Calculated properties

We ran DFT (r2SCAN) on UNiCu₄ (F4̄3m) and found that its Voigt-Reuss-Hill Poisson ratio ν_VRH is 0.321, its isotropic aggregate VP is 4.743 km s⁻¹, its speed of sound (shear waves, polycrystal) is 2.437 km s⁻¹ and its θD from elastic constants is 341.0 K.
We ran DFT (r2SCAN) on SnSTe (F4̄3m) and found that its Voigt-Reuss-Hill Poisson ratio ν_VRH is 0.286, its isotropic aggregate VP is 3.340 km s⁻¹, its speed of sound (shear waves, polycrystal) is 1.827 km s⁻¹ and its θD from elastic constants is 196.7 K.
We ran DFT (PBEsol) on rock-salt InN (Fm-3m) (on the lattice of HfN) (remark: doubtful: two programs disagree under PBEsol) and found that its Voigt-Reuss-Hill Poisson ratio ν_VRH is 0.288 and its isotropic aggregate VP is 7.078 km s⁻¹.
When NbAgCu₄ (F4̄3m) is calculated with DFT (LDA), the Voigt-Reuss-Hill Poisson ratio ν_VRH is 0.306, the isotropic aggregate VP is 5.781 km s⁻¹, the speed of sound (shear waves, polycrystal) is 3.058 km s⁻¹ and the θD from elastic constants is 436.5 K.